- orthorhombic strontium tin sulfide (Sr2SnS4) in Ama2, F_S, site multiplicity 4, Wyckoff letter b, coordinates 0.25, 0.07, 0.81: HSE06 transition level above valence band (+1/-1) 2.27 eV, transition level below conduction band (+1/-1) 1.34 eV
- monoclinic ZrO2, Sc_Zr–Sc_Zr pair: PBE0 transition level above valence band (0/-2) 1.65 eV
- ullmannite-type BiIrSe, Cl_Se: HSE06 (remark: further charges may be stable) transition level above valence band (+1/0) 1.18 eV, transition level below conduction band (+1/0) 0.00 eV
- orthorhombic Cu2CdSiTe2S2 in Fmm2, V_Cd: r²SCAN with HSE06 band edges transition level above valence band (0/-1) 0.05 eV, transition level below conduction band (0/-1) 1.12 eV, transition level above valence band (-1/-2) 0.21 eV, transition level below conduction band (-1/-2) 0.96 eV
- Li2HfO3 in C2/c, Li on Hf's site: DD-RSH-CAM transition level above valence band (-2/-3) 2.75 eV, transition level below conduction band (-2/-3) 4.92 eV
- BiCdS2Br in C2/m, N on S's site, site 4i at 0.08 0 0.76: DD-RSH-CAM transition level above valence band (0/-1) 0.33 eV, transition level below conduction band (0/-1) 2.54 eV
- orthorhombic lanthanum aluminum oxide (La3AlO6) in Cmc2_1, H_i: HSE06 transition level above valence band (+1/-1) 3.74 eV, transition level below conduction band (+1/-1) 2.06 eV
- m-HfO2, Ba_Hf–Ti_Hf pair: PBE0 transition level above valence band (-2/-3) 4.87 eV